Compound; Symmetry; System; Method; Remark; Result
SnO; -; F_O center in a sheet, 12.5% F doping; LDA; -; density of states within about 0.4 eV of the Fermi energy 0.264 states/eV per atom
NbMoAlC; #187; neutral Vac_Nb center, 32 atoms per supercell; PBE; -; density of states within about 0.4 eV of the Fermi energy 0.491 states/eV per atom
Sr2Zr2Ir4Ga; #12; Hf_Zr center, 25% Hf doping; r2SCAN; -; density of states within about 0.4 eV of the Fermi energy 0.566 states/eV per atom
ZnMn2S4; #227; -; PBE; -; "density of states within about 0.4 eV of the Fermi energy 0.577 states/eV per atom; spin polarization P close to the Fermi level -71.20 %; largest on-site spin moment 2.034 μB"
C15 HfZn2; #227; Mn_Hf center, 1 out of 8; PBEsol; doubtful; density of states within about 0.4 eV of the Fermi energy 0.770 states/eV per atom
ThSi2; I41/amd; neutral Si vacancy, 30-atom cell; PBEsol; -; density of states within about 0.4 eV of the Fermi energy 0.672 states/eV per atom
PdPt3Ge2Si2; #6; -; PBE; -; "density of states within about 0.4 eV of the Fermi energy 0.272 states/eV per atom; mixing energy relative to Pt2GeSi and Pd2GeSi in the Pmc21 structure -4.121 meV per atom"
Co2Ir2C; #123; -; PBE; -; "density of states within about 0.4 eV of the Fermi energy 1.296 states/eV per atom; spin polarization P close to the Fermi level -32.53 %; largest on-site spin moment 1.568 μB"